- monoclinic Mg2La3Ga9 [C2/m]: r²SCAN+SOC average DOS within approximately ±0.4 eV of the Fermi level 0.344 states/eV per atom
- orthorhombic MnPt2Cu5 [Pbam], neutral Pt vacancy (V(Pt)), 32-atom simulation cell, with respect to the elemental phases: DFT-r2SCAN formation enthalpy 2.28 eV
- rhombohedral FrNbF6 [R-3], (11-20) surface, t_film = 4.1 Å: DFT-HSE06 calculated bandgap 7.63 eV
- tetragonal TbTi2Ga4 [I4/mmm], (101) surface, t_film = 4.2 Å: DFT-HSE06 average DOS within approximately ±0.2 eV of the Fermi level 0.442 states/eV per atom, spin polarization P close to the Fermi level -4.15 %, maximum spin magnetic moment on a single atom 6.028 μ_B
- hexagonal CsPo [P63/mmc], (11-20) surface, t_film = 9.3 Å: DFT-HSE06 calculated bandgap 0.00 eV
- tetragonal Sr2TaNbO6 [P4/mmm]: DFT-r2SCAN average DOS within approximately ±0.4 eV of the Fermi level 0.245 states/eV per atom
- hexagonal Au2InSn3 [P-6m2], Zn-for-Au substitution (Zn(Au)) (next to 1 Au, 1 In and 6 Sn), substitution level 1/12: MACE-MPA-0 (machine-learned potential) ΔE_sub 0.38 eV
- tetragonal Nb3W2Mo [P4mm]: HSE12+SOC average DOS within approximately ±0.2 eV of the Fermi level 0.518 states/eV per atom
- orthorhombic Rb2AgVSe4 [Fddd], (100) surface, t_film = 5.9 Å: DFT-PBEsol magnetic moment 0.12 μB per atom
- NbO [Pm-3m], Pb substituting for Nb, 1 in 12: DFT-r2SCAN ΔE_sub 4.21 eV
- trigonal HfPt2O6 [P-31m]: DFT-PBEsol formation energy -1.49 eV per atom
- Mg2CoWO6 [R3], neutral O vacancy (site 1 of 2), 40-atom cell: DFT-PBEsol (remark: doubtful) calculated largest energy gap near the Fermi level 0.338 eV
- monoclinic Zn2Hg3SeTe4 [C2]: TPSS (remark: doubtful: it includes the strain energy of another functional's geometry) formation energy referenced to the I-4 phases of Zn5SeTe4 and Hg5SeTe4 6.577 meV per atom
- cubic Ag3InTiSe4 [P-43m]: DFT-PBEsol formation energy -0.42 eV per atom
- Sr2RuCuZn6 [C2/m]: r²SCAN+SOC average DOS within approximately ±0.4 eV of the Fermi level 0.420 states/eV per atom
- trigonal IrSn [P-3m1], Mg-for-Sn substitution (Mg(Sn)), substitution level 1/18: DFT-HSE06 average DOS within approximately ±0.4 eV of the Fermi level 0.305 states/eV per atom
- Mo9Pt2Ag [P2/m], W substituting for Mo (site 2 of 4), 1 in 18: EV93 average DOS within approximately ±0.4 eV of the Fermi level 0.799 states/eV per atom
- Ir12Co2Ni [I4/m]: DFT-r2SCAN volumetric mass density 20.06 g cm⁻³, mean NN distance 2.662 angstrom, lattice parameter along the a axis 6.000 angstrom, lattice constant c 11.42 angstrom, mean Ni–neighbor distance (12 nearest neighbors) 2.684 angstrom, mean Co–neighbor distance (12 nearest neighbors) 2.680 angstrom
- tetragonal YNbO4, (101) surface, t_film = 9.3 Å: DFT-r2SCAN mean NN distance 1.935 angstrom, height difference between the highest and lowest nuclei in the film 8.575 angstrom, shortest interatomic distance d_min 1.830 angstrom
- monoclinic Pb4SSeTe2 [Pm], neutral Pb vacancy (V(Pb)) (next to 1 S), 32 atoms per supercell: DFT-r2SCAN (remark: doubtful: the result may have an error that comes from the set-up or the analysis) average outward displacement of the defect's nearest neighbors 0.361 angstrom
- orthorhombic Ta6W5Ru [Immm], (001) surface, t_film = 20.3 Å: N12 (remark: doubtful) average DOS within approximately ±0.2 eV of the Fermi level 0.632 states/eV per atom
- A15 Mo3Si [Pm-3n], Ta substituting for Mo, 1 in 24: DFT-r2SCAN lattice parameter along the a axis 4.892 angstrom, ⟨d_NN⟩ (dopant site, 14-fold coordination) 2.851 angstrom, relative change in mean atomic volume 0.464 %
- triclinic SrAu3Si2 [P-1], Ga-for-Si substitution (Ga(Si)) (6-fold site), substitution level 1/8: r²SCAN+SOC average DOS within approximately ±0.4 eV of the Fermi level 0.346 states/eV per atom
- monoclinic NaLa2TlTe4 [P2/m], neutral Cu at an interstitial site (Cu(i)), 32-atom simulation cell, with respect to the elemental phases: DFT-HSE06 (remark: doubtful: it includes the strain energy of another functional's geometry) formation enthalpy 1.27 eV